NbSnS2 (P63/mmc): theory against experiment

Lattice constant a. Experiment gives 3.324 Å (hexagonal, Sn-intercalated NbS2). Calculations give 3.346 Å with GGA-PBE, 3.297 Å with GGA-PBEsol and 3.34 Å with r²SCAN.